First-principles data

Calculations on the reactant complex of the gas-phase oxidative addition Ru(CH3)Cp(CO) + SiH2Cl2 → RuH(SiHCl2)(CH3)Cp(CO) (singlet) with ωB97X-D3(BJ) yield a bond order (Mayer) of the longer extra carbon–silicon bond joining the two reactants of 0.15 and a Hirshfeld charge of the first reactant fragment of 0.36 e.